Simulation summary

Within PBE, the (11-20) surface plane of trigonal MgZnSe₂ [P3m1] (d_slab = 6.1 Å) is found to have a calculated smallest direct gap of 2.538 eV.